First-principles data

When the (111) surface plane of gamma-bismuth pyrostannate is calculated with r²SCAN (remark: may be polar), the surface energy σ is 1.31 J/m2.

We ran r²SCAN on the (110) surface plane of YNi4Si (Cmmm) (no spin) and found that its surface energy σ is 1.97 J/m2.

We ran r²SCAN on the (131) surface plane of YCoSi2 (Cmcm) (no spin) and found that its surface energy σ is 1.51 J/m2.

When the (01-11) surface plane of Cu2Al3 (P-3m1) is calculated with r²SCAN, the surface energy σ is 1.17 J/m2.

When the (103) surface plane of ZrCuSiP (P4/nmm) is calculated with r²SCAN, the surface energy σ is 1.67 J/m2.

When the (103) surface plane of BaMg5Tl2 (Immm) is calculated with r²SCAN, the surface energy σ is 0.66 J/m2.

We ran r2SCAN+U on the (201) surface of Ni2GaO2(BO3) (Pbam) (remark: may be polar) and found that its surface energy σ is 1.34 J/m2.

When the (001) surface of Rb2LaNb2O7Cl (P4/mmm) is calculated with r²SCAN (remark: may be polar), the surface energy σ is 1.20 J/m2.

When the (40-1) surface plane of Y2Ga7 (C2/m) is calculated with r²SCAN, the surface energy σ is 0.88 J/m2.

When the (331) surface plane of pyrochlore bismuth pyrotitanate is calculated with r²SCAN (remark: perhaps lowered by a distortion), the surface energy σ is 0.76 J/m2.

When the (011) surface plane of Hf3NiC (Cmcm) (no spin) is calculated with r²SCAN, the surface energy σ is 2.11 J/m2.

We ran r²SCAN on the (11-1) surface plane of InB3O6 (C2) and found that its surface energy σ is 0.81 J/m2.